First-principles data

orthorhombic GaAl<sub>3</sub>Sb<sub>3</sub>As (Pmm2), biaxially strained by +1.5% in the (100) plane by SevenNet-l3i5 (machine-learned potential) → E<sub>strain</sub> 3.436 meV atom⁻¹, average of the two in-plane principal stresses (tension taken as positive) 1.270 GPa
trigonal MgCdZnO<sub>3</sub> (P3m1), uniaxially strained by -0.75% along [1-100] by r2SCAN-L → E<sub>strain</sub> 0.246 meV atom⁻¹, stress along the uniaxial loading direction (positive for tension) -0.652 GPa